DFT results

[rev-vdW-DF2] the reaction Ir(Me-amd)(CO)2* → Ir(CO)2* + Me-amd* on Ir(111) precovered with 5.6 CO per nm², 1.61 nm² cell, Me-amd: N,N'-dimethylacetamidinate (remark: a lower path may have been missed; DFT didn't follow the whole path): Ir-N distance in the transition state (breaking bond) = 3.07 Å, magnitude of the transition state's imaginary frequency (rigid slab) = 122 cm-1, net Bader charge on the adsorbate in the transition state = -0.17 e, zero-point correction to the forward barrier = -0.01 eV